* Mo4 cluster on defective freestanding 1L-MoS2, with 1 of every 16 top-face S atoms missing, adsorption only, no surface reaction: PBEsol (remark: the same calculation in r2SCAN+rVV10 missed its lab check; rests on an intact structure that is metastable against reacting with the surface; the flat form isn't level) energy of the heaped or upright form less the flat-lying form -0.17 eV